Task: estimate the LDA result for the (101) surface plane of tetragonal K₂SCl₄Br₂ [I4/m, No. 87] (22.7 Å thick film) (remark: doubtful: it includes the strain energy of another functional's geometry).
Answer: E_surf 0.10 J/m2

Q: What does HISS give for the (100) surface plane of tetragonal Al₂CaSe₄ [I422, No. 97] (3.7 Å thick film) (remark: doubtful: it includes the strain energy of another functional's geometry)?
A: The E_surf is 0.19 J/m2.